Simulation summary

| formula | space group | system | theory | remark | result |
|---|---|---|---|---|---|
| orthorhombic SrAg2Al2 | Cmme | Cd_Al (4-fold site), 1 in 12 | optB88-vdW | doubtful: it includes the strain energy of another functional's geometry | ΔE_sub 0.20 eV |
| Zr2Pd9Cu | P4/mmm | Hf substituting for Zr, 1 in 4 | PET-OMat-S (machine-learned potential) | - | ΔE_sub -0.19 eV |
| orthorhombic Ba3MgGe2 (010) | Ibam | 7.7 Å film | HISS | - | calculated direct band gap 0.498 eV |
| monoclinic Nb2NiPt | C2/m | - | PBEsol | doubtful: the cell and its end members may not have kept one structure | alloy formation enthalpy from the Pmma parent compounds NbPt and NbNi 17.80 meV/atom |
| Ca2ZnNAs | P4/mmm | P substituting for As, 25% P | OFR2 | - | density of states within about 0.4 eV of the Fermi energy 0.107 states/eV per atom |
| trigonal TaW3S5Se3 | P3m1 | Sb_W (site 1 of 3), 1 in 9 | r2SCAN+D3(BJ) | - | ΔE_sub 4.65 eV |
| tetragonal PdPtGe | I-4m2 | - | LDA | - | density of states within about 0.4 eV of the Fermi energy 0.313 states/eV per atom |
| monoclinic Sr4P2ClBr | P2/m | - | PBEsol | doubtful | CBM effective mass 0.43 m_0 |
| rhombohedral CaScBi2 | R-3m | - | SevenNet-l3i5 (machine-learned potential) | - | bulk elastic modulus 38 GPa |
| chalcopyrite ZnSnAs2 | I-42d | Co substituting for Zn, 1 in 10 | MS-PBEl | doubtful: it includes the strain energy of another functional's geometry | ΔE_sub 0.67 eV |
| monoclinic Mg4NiB15 | Cm | close pair | PBEsol | doubtful: the reference from which the result counts may be unsound | pair interaction energy (negative = attractive) -0.718 eV |
| monoclinic Au2SbF8 | C2/m | freestanding sheet, 2 layers | SCAN+rVV10 | - | calculated band gap 0.00 eV |
| V11Fe | C2/m | neutral V vacancy (site 1 of 5), 24-atom cell, Fe-rich | HSE06 | doubtful: it includes the strain energy of another functional's geometry | E_f 2.38 eV |
| TaNiP | Pnma | (100) surface, 9.1 Å film | r²SCAN | - | E_vac − EF 4.99 eV |
| hexagonal yttrium indium oxide | P63cm | Ca_Y (site 2 of 2), 1 in 6 | LDA | - | net μ_spin per cell 0.979 μ_B; largest on-site spin moment 0.107 μ_B |
| monoclinic TiAu4 | C2/m | Ni_Ti, 1 in 6 | PBEsol | - | density of states within about 0.4 eV of the Fermi energy 0.566 states/eV per atom |
| monoclinic MgVO2 | C2/m | Y_Mg, 1 in 8 | vdW-DF-C09 | doubtful | net μ_spin per cell 0.491 μ_B; largest on-site spin moment 2.236 μ_B |
| orthorhombic Hf2Zr3Rh3 (100) | Immm | 5.1 Å film | HSE06 | - | E_vac − EF 3.81 eV |
| tetragonal MgPd5Zn2 | I4/mmm | V_Pd (q = 0) (13-fold site), 32-atom cell, from the pure elements | PET-OMAD-S (machine-learned potential) | - | E_f 1.54 eV |
| CaIrO3-type magnesium metasilicate | - | Cr_Si, 1 in 12 | rMS-RPBEl | - | net μ_spin per cell 2 μ_B; largest on-site spin moment 2.003 μ_B |
| orthorhombic TiCoNi2Al2 | Cmmm | - | vdW-DF2 | - | density of states within about 0.2 eV of the Fermi energy 0.546 states/eV per atom |
| trigonal Ta2CrC3 | P-3m1 | Cr_Ta (q = 0) (site 1 of 3), 48-atom cell | r²SCAN | - | density of states within about 0.4 eV of the Fermi energy 0.308 states/eV per atom; spin polarisation near the Fermi level 23.53 %; net μ_spin per cell 21.42 μ_B; largest on-site spin moment 2.397 μ_B |
| monoclinic HfSnS4 | C2/c | freestanding sheet, 1 layer | HSE06+D3 | - | cleaving energy 0.22 J/m2 |
| monoclinic NiAg2Cu3Ir | Cm | - | r²SCAN | - | calculated density 11.63 g/cc; mean nearest-neighbour distance 2.558 angstrom; lattice parameter a 8.400 angstrom; b lattice parameter 3.862 angstrom; length of lattice vector c 5.853 angstrom; lattice parameter β (conventional cell) 98.72 deg |